formula & symmetry & lab value & theory & bulk modulus B$_{0}$ [GPa] \\
\hline
Cs$_{2}$PbCdBr$_{3}$Cl$_{3}$ & Pmmm & - & SevenNet-0 (machine-learned potential) & 25 \\
fcc calcium & Fm$\bar{3}$m & bulk modulus = 17.6 GPa & PBE & 17 \\
rock-salt sodium bromide & - & bulk modulus = 19.9 GPa (NaCl structure, 298 K, adiabatic) & PBEsol & 22 \\
TiNbSi$_{4}$ & Amm2 & - & PET-OMat-S (machine-learned potential) & 144 \\